formula	symmetry	functional	shear modulus [GPa]	E [GPa]	ν	mass density [g/cm3]	bulk modulus of elasticity [GPa]	A_U
Sc4AgAu2Ga	R-3m	DFT (r2SCAN)	37.9	101	0.33	8.05	101	1.1
Ba3SrAu4	Im-3m	DFT (r2SCAN)	15.7	41.4	0.32	8.69	37.5	0.08